Computed values

Crystal & Space group & Functional & Remark & E$_f$ [eV/atom] \\
\hline
La$_2$Cu$_2$ZnSn & Pc & DFT (r2SCAN) & - & -0.41 \\
cubic SrSnO$_3$ & Pm$\bar{3}$m & optB88-vdW & - & -2.53 \\
ZrTi$_6$N$_7$ & C2/m & DFT (PBE) & doubtful: it includes the strain energy of another functional's geometry & -1.78 \\
Mg$_2$Ge$_3$O$_8$ & P6$_3$mc & r2SCAN+rVV10 & doubtful: it includes the strain energy of another functional's geometry & -2.27 \\